Computed values

r2SCAN on HSE06 geometries predicts that Sc on Si's site next to a vacancy of C in 4H-SiC (P63mc) (4H polytype, charge 0, spin 1/2, on the hexagonal site of C and the quasi-cubic site of Si, about Cs symmetry, nucleus: Si with 4 C at 1.88 to 1.89 Å, 3.01 Å from the atom with the most spin, mean of 2 alike) (remark: the isotropic part lacks core polarization) has a Si-29 contact hyperfine constant of -16.9 MHz and a silicon-29 dipolar hyperfine coupling constant (A∥ − A_iso)/2 of -1.79 MHz.